First-principles data

| formula | system | functional | remark | result |
|---|---|---|---|---|
| Cl_i in a-In-Ga-Zn-O (In:Ga:Zn = 5:1:3) | at a site where it rests at charge -1 as a chloride ion, with Cl bonded to Zn at 2.24 Å, Zn at 2.62 Å, In at 2.64 Å, Fermi level at the conduction band minimum, against ½Cl2 | HSE06 (relaxed in HSE06) | a learned potential made the glass; not checked against measurements; one site in one model; includes a lasting rearrangement of the glass | formation energy (charge -1) -0.65 eV |
| the reaction SiCl2F2* → SiCl2F* + F* on Si/Ti-terminated C54-TiSi2(131) (axes a < b < c) | - | rev-vdW-DF2 | this method missed its lab check; DFT didn't follow the whole path | activation barrier from the adsorbed reactant 0.30 eV; energy of the transition state relative to the gas-phase reactant -0.38 eV |